Calculated properties

a freestanding (112)-oriented tetragonal ZrO2 (P42/nmc) thin film with a thickness of 8 cation layers (indexed on a 3.6 × 3.6 × 5.2 Å cell, with 4 H2O taken up on each face per 37 Å² cell) was studied in one-shot HSE06 on r²SCAN+rVV10 orbitals and geometries (remark: not checked against measurements; it may have no barrier to the lower form; sensitive to the arrangement of H; only metastable; the k-mesh can miss a band edge), where its mean IE of the two faces equals 7.09 eV, its electron affinity averaged over both surfaces equals 1.12 eV and its computed VBM–CBM gap (counting any surface states) equals 5.98 eV.
a free-standing (001) slab of monoclinic (P21/c) Hf0.5Zr0.5O2 with 6 cation layers (Hf and Zr in alternate planes, with 2 HF taken up on each face per 27 Å² cell) was studied in r²SCAN+rVV10 (remark: the same calculation in HSE06 missed its lab check; sensitive to the arrangement of H; the k-mesh can miss a band edge), where its IE from the bulk valence band edge (higher-E_vac face) equals 7.99 eV and its bulk-referenced ionization potential on the side with the lower vacuum level equals 6.75 eV.
a free-standing (111) film of 5 cation layers cut from cubic (Fm-3m) HfO2 (at +1.5% biaxial strain, bare, held to its symmetry) was studied in one-shot HSE06 on r²SCAN+rVV10 orbitals and geometries (remark: this method missed its lab check; keeps its phase only while its symmetry is held; the k-mesh can miss a band edge), where its mean bulk-based ionization potential (IP) of the top and bottom surfaces equals 7.76 eV.